LaAg2GeSb [P4/nmm, no. 129] was studied in GGA-PBEsol (remark: without LO-TO splitting), where its highest phonon wavenumber at q = 0 (without LO–TO splitting) equals 196 cm^-1.

Within r2SCAN meta-GGA, dichromium carbide [I4/mcm, no. 140] is found to have a volume of 9 Å3/atom.